Calculated properties

Calculations on Al₃NAs₂ (I4̄m2) (+1.5% uniaxial strain along [110], other dimensions held) with AM05 yield an E_strain of 2.024 meV per atom and a uniaxial stress (tension positive) of 2.471 GPa. Calculations on the scandium indium nitride Sc₃InN₄ (P4/mmm) (+1.5% uniaxial strain along [001], other dimensions held) with r²SCAN yield a theoretical energy gap of 0.75 eV. Calculations on the barium calcium antimonide Ba₂CaSb₂ (P3̄m1) with r²SCAN yield a theoretical direct gap Eg,dir of 0.907 eV. With r2SCAN+SOC, we obtain for Hf3N4 (Pnma) (remark: doubtful: it includes the strain energy of another functional's geometry) a ΔEf of -1.87 eV per atom. With DD-RSH-CAM, we obtain for orthorhombic lanthanum orthotantalate (-3% biaxial strain in the (100) plane) a theoretical direct gap Eg,dir of 5.922 eV. Calculations on intermetallic Hf₄PtPd (P4/mmm) (+2.4% uniaxial strain along [001]) with HSE (remark: doubtful) yield an E_strain of 3.111 meV per atom. Calculations on Sr2IrH5 (I4mm) with LDA (remark: without LO-TO splitting) yield a maximum zone-center phonon frequency (no LO-TO splitting) of 1973 cm⁻¹. With SevenNet-0+D3(BJ) (machine-learned potential), we obtain for HfSe2 (P21/c) a ΔEf of -1.25 eV per atom.